First-principles data

Calculations on Bi1 P1 Si1 (Pc, monoclinic) with r²SCAN+rVV10 yield a volume-normalised absorption cross-section of a small spherical particle in water over 400–700 nm of 10 μm²/μm³ and a volume-normalised absorption cross-section of a small spherical particle in water over 700–1350 nm of 11 μm²/μm³.
With r2SCAN, we obtain for Rh3In2S2 (R-3m) a volume-normalised absorption cross-section of a small spherical particle in water over 400–700 nm of 16 μm²/μm³ and a volume-normalised absorption cross-section of a small spherical particle in water over 700–1350 nm of 4.1 μm²/μm³.
Calculations on B2 Ru1 V2 (Cmmm, orthorhombic) with r2SCAN yield a volume-normalised absorption cross-section of a small spherical particle in water over 400–700 nm of 9.2 μm²/μm³ and a volume-normalised absorption cross-section of a small spherical particle in water over 700–1350 nm of 4.1 μm²/μm³.
With r2SCAN, we obtain for As1 Bi1 Hf1 Zr1 (P$\bar{3}$m1, trigonal) a volume-normalised absorption cross-section of a small spherical particle in water over 400–700 nm of 11 μm²/μm³ and a volume-normalised absorption cross-section of a small spherical particle in water over 700–1350 nm of 6.0 μm²/μm³.
Calculations on Ge1 Rh1 Ta1 (P$\bar{6}$m2, hexagonal) with r2SCAN yield a volume-normalised absorption cross-section of a small spherical particle in water over 400–700 nm of 8.1 μm²/μm³ and a volume-normalised absorption cross-section of a small spherical particle in water over 700–1350 nm of 2.8 μm²/μm³.
With r2SCAN, we obtain for Y2Pt2In (Cmmm) a volume-normalised absorption cross-section of a small spherical particle in water over 400–700 nm of 19 μm²/μm³ and a volume-normalised absorption cross-section of a small spherical particle in water over 700–1350 nm of 6.5 μm²/μm³.
With r2SCAN, we obtain for La1 Mg1 Pt2 (R$\bar{3}$m, rhombohedral) a volume-normalised absorption cross-section of a small spherical particle in water over 400–700 nm of 15 μm²/μm³ and a volume-normalised absorption cross-section of a small spherical particle in water over 700–1350 nm of 5.7 μm²/μm³.
With r2SCAN, we obtain for Ir2NiGa (P4/mmm) a volume-normalised absorption cross-section of a small spherical particle in water over 400–700 nm of 12 μm²/μm³ and a volume-normalised absorption cross-section of a small spherical particle in water over 700–1350 nm of 3.9 μm²/μm³.
Calculations on Cu1 Hf3 Rh2 Zn3 (P$\bar{6}$2m, hexagonal) with r2SCAN yield a volume-normalised absorption cross-section of a small spherical particle in water over 400–700 nm of 15 μm²/μm³ and a volume-normalised absorption cross-section of a small spherical particle in water over 700–1350 nm of 5.5 μm²/μm³.
With r2SCAN, we obtain for LaYAu (P4/nmm) a volume-normalised absorption cross-section of a small spherical particle in water over 400–700 nm of 21 μm²/μm³ and a volume-normalised absorption cross-section of a small spherical particle in water over 700–1350 nm of 5.3 μm²/μm³.
With r²SCAN+rVV10, we obtain for Ag1 Ba1 S2 (P4/mmm, tetragonal) a volume-normalised absorption cross-section of a small spherical particle in water over 400–700 nm of 25 μm²/μm³ and a volume-normalised absorption cross-section of a small spherical particle in water over 700–1350 nm of 11 μm²/μm³.
With r2SCAN, we obtain for B1 Co4 Pr1 (P6/mmm, hexagonal) a volume-normalised absorption cross-section of a small spherical particle in water over 400–700 nm of 14 μm²/μm³ and a volume-normalised absorption cross-section of a small spherical particle in water over 700–1350 nm of 4.4 μm²/μm³.
Calculations on In1 Rh1 Sm1 (P$\bar{6}$2m, hexagonal) with r2SCAN yield a volume-normalised absorption cross-section of a small spherical particle in water over 400–700 nm of 15 μm²/μm³ and a volume-normalised absorption cross-section of a small spherical particle in water over 700–1350 nm of 6.6 μm²/μm³.
With r2SCAN, we obtain for P4 Sc1 Y3 (P2/c, monoclinic) a volume-normalised absorption cross-section of a small spherical particle in water over 400–700 nm of 12 μm²/μm³ and a volume-normalised absorption cross-section of a small spherical particle in water over 700–1350 nm of 4.1 μm²/μm³.
Calculations on Ga5 Mg1 Zn1 (P4/mmm, tetragonal) with r2SCAN yield a volume-normalised absorption cross-section of a small spherical particle in water over 400–700 nm of 4.5 μm²/μm³ and a volume-normalised absorption cross-section of a small spherical particle in water over 700–1350 nm of 1.6 μm²/μm³.
Calculations on Ba1 Ga4 Pd4 (I4/m, tetragonal) with r2SCAN yield a volume-normalised absorption cross-section of a small spherical particle in water over 400–700 nm of 27 μm²/μm³ and a volume-normalised absorption cross-section of a small spherical particle in water over 700–1350 nm of 5.5 μm²/μm³.
With r²SCAN+rVV10, we obtain for La4Bi2O (I4/mmm) a volume-normalised absorption cross-section of a small spherical particle in water over 400–700 nm of 15 μm²/μm³ and a volume-normalised absorption cross-section of a small spherical particle in water over 700–1350 nm of 11 μm²/μm³.
With r2SCAN, we obtain for As2 Sc1 Y1 (P4/mmm, tetragonal) a volume-normalised absorption cross-section of a small spherical particle in water over 400–700 nm of 13 μm²/μm³ and a volume-normalised absorption cross-section of a small spherical particle in water over 700–1350 nm of 3.8 μm²/μm³.
With r2SCAN, we obtain for Hf1 Ir1 Zn11 (C2/m, monoclinic) a volume-normalised absorption cross-section of a small spherical particle in water over 400–700 nm of 14 μm²/μm³ and a volume-normalised absorption cross-section of a small spherical particle in water over 700–1350 nm of 4.4 μm²/μm³.
With r2SCAN, we obtain for PtSi (P4/nmm) a volume-normalised absorption cross-section of a small spherical particle in water over 400–700 nm of 10 μm²/μm³ and a volume-normalised absorption cross-section of a small spherical particle in water over 700–1350 nm of 5.8 μm²/μm³.
With r2SCAN, we obtain for Cu2 Y1 (Imma, orthorhombic) a volume-normalised absorption cross-section of a small spherical particle in water over 400–700 nm of 24 μm²/μm³ and a volume-normalised absorption cross-section of a small spherical particle in water over 700–1350 nm of 3.8 μm²/μm³.
Calculations on Nb2 Ru3 Sn1 (Cmmm, orthorhombic) with r2SCAN yield a volume-normalised absorption cross-section of a small spherical particle in water over 400–700 nm of 7.4 μm²/μm³ and a volume-normalised absorption cross-section of a small spherical particle in water over 700–1350 nm of 3.4 μm²/μm³.
With r2SCAN, we obtain for B2 Co2 N3 Sc3 (I4/mmm, tetragonal) a volume-normalised absorption cross-section of a small spherical particle in water over 400–700 nm of 15 μm²/μm³ and a volume-normalised absorption cross-section of a small spherical particle in water over 700–1350 nm of 6.9 μm²/μm³.
With r2SCAN, we obtain for Mg1 Sc3 (P4/mmm, tetragonal) a volume-normalised absorption cross-section of a small spherical particle in water over 400–700 nm of 23 μm²/μm³ and a volume-normalised absorption cross-section of a small spherical particle in water over 700–1350 nm of 6.7 μm²/μm³.